Calculated properties

orthorhombic NiLa2Sb (Pnma, no. 62) was studied in optB86b-vdW, where its electronic DOS in a window of about ±0.4 eV centered on the Fermi energy equals 0.824 states/eV per atom.
Within MVS, cubic Np3Se4 (I-43d, no. 220) (uniaxial strain ∥ [001]: +2.4%) is found to have an electronic DOS in a window of about ±0.4 eV centered on the Fermi energy of 0.563 states/eV per atom, a spin polarization near the Fermi level of 56.06 % and a largest on-site spin moment of 4.124 μB.